| Crystal | Case | Functional | Remark | Optical effective mass of holes m*<sub>opt</sub> [m_e] | Bare plasma frequency ω<sub>p</sub> [eV] |
|---|---|---|---|---|---|
| SiGe (F-43m) with Ga on 1.56% of the Si sites (3.7×10²⁰ cm⁻³) | ordered alloy, periodic array of neutral dopants, at the undoped r2SCAN lattice, no spin-orbit coupling | LAK on r2SCAN geometries | the same calculation in HSE06 missed its lab check | 0.322 | 1.25 |
| 2H-MoS<sub>2</sub> (space group P63/mmc) with Ta replacing 2% of the Mo atoms (3.7×10²⁰ cm⁻³) | bulk layered host at its undoped r2SCAN+rVV10 lattice constants, regularly spaced neutral dopants, without spin-orbit effects | TASK on r2SCAN+rVV10 geometries | the same calculation in HSE06 missed its lab check | 0.769 | 0.813 |
| F-43m SiGe containing 8.7×10²⁰ cm⁻³ of B_Si defects (3.7% of Si sites) | non-SOC calculation, ordered alloy host at its undoped r2SCAN lattice constants, periodic neutral impurity array | LAK on r2SCAN geometries | the same calculation in HSE06 missed its lab check | 0.343 | 1.87 |
| 2H-MoS2 (P63/mmc) with P on 2.08% of the S sites (7.7×10²⁰ cm⁻³) | bulk layered crystal, periodic array of neutral dopants, at the undoped r2SCAN+rVV10 lattice, no spin-orbit coupling | HSE06 on r2SCAN+rVV10 geometries | this method missed its lab check | 0.806 | 1.15 |
| 2H-WSe<sub>2</sub> (space group P63/mmc) with Ta replacing 2% of the W atoms (3.2×10²⁰ cm⁻³) | bulk layered host at its undoped r2SCAN+rVV10 lattice constants, regularly spaced neutral dopants, without spin-orbit effects | r2SCAN on r2SCAN+rVV10 geometries | the same calculation in HSE06 missed its lab check; the sampled k-points may miss some valleys | 0.890 | 0.707 |
| 2H-WS<sub>2</sub> (space group P63/mmc) with N replacing 1.56% of the S atoms (5.7×10²⁰ cm⁻³) | bulk layered host at its undoped r2SCAN+rVV10 lattice constants, regularly spaced neutral dopants, without spin-orbit effects | LAK on r2SCAN+rVV10 geometries | the same calculation in HSE06 missed its lab check; the mass is rough, as the band is strongly mixed | 0.876 | 0.951 |
| 2H-MoS<sub>2</sub> (space group P63/mmc) doped with 2.3×10²¹ cm⁻³ niobium occupying 12.5% of the molybdenum sites | bulk layered host at its undoped r2SCAN+rVV10 lattice constants, regularly spaced neutral dopants, without spin-orbit effects | TASK on r2SCAN+rVV10 geometries | the same calculation in HSE06 missed its lab check; the band is ill-defined at some k-points | 0.900 | 1.88 |
| Al-doped 4H-SiC (P6₃mc, 0.781% of Si sites substituted, 3.8×10²⁰ cm⁻³) | dopants: neutral and periodic, site: hexagonal, neighbors: 4 C, lattice: undoped r2SCAN, site symmetry: 3m, SOC: off | LAK on r2SCAN geometries | the same calculation in HSE06 missed its lab check; another form is close in energy, and other methods may prefer it; the mass is rough, as the band is strongly mixed | 1.23 | 0.651 |
| 2H-MoS<sub>2</sub> (space group P63/mmc) doped with 2.3×10²¹ cm⁻³ tantalum occupying 12.5% of the molybdenum sites | bulk layered host at its undoped r2SCAN+rVV10 lattice constants, regularly spaced neutral dopants, without spin-orbit effects | TASK on r2SCAN+rVV10 geometries | the same calculation in HSE06 missed its lab check; the band is ill-defined at some k-points | 0.896 | 1.88 |
| 2H-MoSe<sub>2</sub> (space group P63/mmc) with Nb replacing 4.17% of the Mo atoms (6.7×10²⁰ cm⁻³) | bulk layered host at its undoped r2SCAN+rVV10 lattice constants, regularly spaced neutral dopants, without spin-orbit effects | HSE06 on r2SCAN+rVV10 geometries | this method missed its lab check; the sampled k-points may miss some valleys | 0.922 | 1.00 |
| B-doped 4H-SiC (P6₃mc, 0.781% of Si sites substituted, 3.8×10²⁰ cm⁻³) | dopants: neutral and periodic, site: hexagonal, neighbors: 4 C, lattice: undoped r2SCAN, site symmetry: 3m, SOC: off | TASK on r2SCAN geometries | the same calculation in HSE06 missed its lab check; another form is close in energy, and other methods may prefer it | 1.11 | 0.685 |
| Ga-site-doped GaN (P63mc, [Mg]/([Mg]+[Ga]) = 6.25%, N_Mg = 2.7×10²¹ cm⁻³) | periodically repeated neutral dopants, lattice constants fixed at the undoped r2SCAN values, no SOC | TASK on r2SCAN geometries | the same calculation in HSE06 missed its lab check; the mass is rough, as the band is strongly mixed | 1.83 | 1.44 |
| In-doped Si (Fd-3m, 2.3×10²⁰ cm⁻³, 0.463 at.% substitutional In) | periodically repeated neutral dopants, lattice constants fixed at the undoped r2SCAN values, no SOC | TASK on r2SCAN geometries | the same calculation in HSE06 missed its lab check | 0.337 | 0.969 |
| 2H-WSe<sub>2</sub> (space group P63/mmc) doped with 2.0×10²¹ cm⁻³ niobium occupying 12.5% of the tungsten sites | bulk layered host at its undoped r2SCAN+rVV10 lattice constants, regularly spaced neutral dopants, without spin-orbit effects | HSE06 on r2SCAN+rVV10 geometries | this method missed its lab check; the sampled k-points may miss some valleys | 0.827 | 1.83 |
| 2H-MoS2 (P63/mmc) with As on 6.25% of the S sites (2.3×10²¹ cm⁻³) | bulk layered crystal, periodic array of neutral dopants, at the undoped r2SCAN+rVV10 lattice, no spin-orbit coupling | r2SCAN on r2SCAN+rVV10 geometries | the same calculation in HSE06 missed its lab check; the band is ill-defined at some k-points; the mass is rough, as the band is strongly mixed | 1.07 | 1.73 |
| SiGe (F-43m) with B on 6.25% of the Ge sites (1.5×10²¹ cm⁻³) | ordered alloy, periodic array of neutral dopants, at the undoped r2SCAN lattice, no spin-orbit coupling | LAK on r2SCAN geometries | the same calculation in HSE06 missed its lab check | 0.369 | 2.34 |
| B-doped 4H-SiC (P6₃mc, 3.0×10²¹ cm⁻³, 6.25% of Si sites substituted) | dopants: neutral and periodic, site: hexagonal, neighbors: 4 C, lattice: undoped r2SCAN, site symmetry: 3m, SOC: off | r²SCAN | the same calculation in HSE06 missed its lab check; another form is close in energy, and other methods may prefer it | 1.16 | 1.90 |
| Al-doped 4H-SiC (P6₃mc, 1.56% of Si sites substituted, 7.6×10²⁰ cm⁻³) | dopants: neutral and periodic, site: hexagonal, neighbors: 4 C, lattice: undoped r2SCAN, site symmetry: 3m, SOC: off | r²SCAN | the same calculation in HSE06 missed its lab check; another form is close in energy, and other methods may prefer it | 1.17 | 0.942 |
| Si (Fd-3m) with Al on 3.12% of the Si sites (1.5×10²¹ cm⁻³) | periodic array of neutral dopants, at the undoped r2SCAN lattice, no spin-orbit coupling | LAK on r2SCAN geometries | the same calculation in HSE06 missed its lab check | 0.417 | 2.26 |
| SiGe (F-43m) with Al on 0.926% of the Si sites (2.2×10²⁰ cm⁻³) | ordered alloy, periodic array of neutral dopants, at the undoped r2SCAN lattice, no spin-orbit coupling | LAK on r2SCAN geometries | the same calculation in HSE06 missed its lab check | 0.310 | 0.982 |
| Ga-substituted Si<sub>3</sub>Ge (P-4m2, 4.17% of the Si sublattice, dopant concentration 1.5×10²¹ cm⁻³) | ordered alloy, periodic array of neutral dopants, site beside 2 Si and 2 Ge, at the undoped r2SCAN lattice, site symmetry mm2, no spin-orbit coupling | TASK on r2SCAN geometries | the same calculation in HSE06 missed its lab check; another form is close in energy, and other methods may prefer it | 0.340 | 2.47 |
| SiGe (F-43m) with Tl on 6.25% of the Si sites (1.5×10²¹ cm⁻³) | ordered alloy, periodic array of neutral dopants, at the undoped r2SCAN lattice, no spin-orbit coupling | LAK on r2SCAN geometries | the same calculation in HSE06 missed its lab check; the mass is rough, as the band is strongly mixed | 0.377 | 2.31 |
| 2H-MoSe<sub>2</sub> (space group P63/mmc) with Nb replacing 2% of the Mo atoms (3.2×10²⁰ cm⁻³) | bulk layered host at its undoped r2SCAN+rVV10 lattice constants, regularly spaced neutral dopants, without spin-orbit effects | TASK on r2SCAN+rVV10 geometries | the same calculation in HSE06 missed its lab check | 0.935 | 0.690 |
| Si<sub>3</sub>Ge:Al (P-4m2, [Al] = 7.5×10²⁰ cm⁻³, 6.25% of Ge sites) | non-SOC calculation, ordered alloy host at its undoped r2SCAN lattice constants, periodic neutral impurity array | LAK on r2SCAN geometries | the same calculation in HSE06 missed its lab check | 0.366 | 1.68 |
| 2H-WS<sub>2</sub> (space group P63/mmc) with Nb replacing 3.12% of the W atoms (5.7×10²⁰ cm⁻³) | bulk layered host at its undoped r2SCAN+rVV10 lattice constants, regularly spaced neutral dopants, without spin-orbit effects | r2SCAN on r2SCAN+rVV10 geometries | the same calculation in HSE06 missed its lab check | 0.781 | 1.01 |
| Si (Fd-3m) with B on 3.12% of the Si sites (1.5×10²¹ cm⁻³) | periodic array of neutral dopants, at the undoped r2SCAN lattice, no spin-orbit coupling | HSE06 on r2SCAN geometries | this method missed its lab check | 0.392 | 2.33 |
| 3C-SiC (space group F-43m) doped with 1.5×10²¹ cm⁻³ B occupying 3.12% of the Si sites | periodically repeated neutral dopants, lattice constants fixed at the undoped r2SCAN values, no SOC | HSE06 on r2SCAN geometries | this method missed its lab check | 0.677 | 1.75 |
| 2H-MoSe<sub>2</sub> (space group P63/mmc) with As replacing 1% of the Se atoms (3.2×10²⁰ cm⁻³) | bulk layered host at its undoped r2SCAN+rVV10 lattice constants, regularly spaced neutral dopants, without spin-orbit effects | r2SCAN on r2SCAN+rVV10 geometries | the same calculation in HSE06 missed its lab check | 1.02 | 0.662 |
| Si<sub>3</sub>Ge:Ga (P-4m2, [Ga] = 3.8×10²⁰ cm⁻³, 3.12% of Ge sites) | non-SOC calculation, ordered alloy host at its undoped r2SCAN lattice constants, periodic neutral impurity array | TASK on r2SCAN geometries | the same calculation in HSE06 missed its lab check | 0.300 | 1.32 |
| 3C-SiC (space group F-43m) doped with 1.8×10²¹ cm⁻³ Ga occupying 3.7% of the Si sites | periodically repeated neutral dopants, lattice constants fixed at the undoped r2SCAN values, no SOC | HSE06 on r2SCAN geometries | this method missed its lab check | 0.733 | 1.84 |
| F-43m SiGe containing 7.3×10²⁰ cm⁻³ of Tl_Ge defects (3.12% of Ge sites) | non-SOC calculation, ordered alloy host at its undoped r2SCAN lattice constants, periodic neutral impurity array | TASK on r2SCAN geometries | the same calculation in HSE06 missed its lab check | 0.299 | 1.84 |
| 3C-SiC:B (F-43m, 0.926% of Si sites, [B] = 4.5×10²⁰ cm⁻³) | periodically repeated neutral dopants, lattice constants fixed at the undoped r2SCAN values, no SOC | TASK on r2SCAN geometries | the same calculation in HSE06 missed its lab check | 0.672 | 0.959 |